First-principles data

r²SCAN predicts that an O atom (bonded to 2 In and 1 Ga; 2.88 Å from the defect) at interstitial H (charge -1; as H on metal; nearest metals Zn at 1.7 Å, In at 1.9 Å, Zn at 2.4 Å, In at 3.1 Å and Ga at 3.5 Å) in amorphous InGaZnO4 (remark: not checked against measurements; a learned potential made the glass; usually not the lowest form at this charge; without the cell's charged background, about 0.2 eV higher per unit of positive charge; with the core hole its sign may differ) has an initial-state chemical shift of the O 1s binding energy from its mean in the defect-free film of -0.42 eV and a defect-induced initial-state shift in the O 1s binding energy of the same atom of -0.15 eV.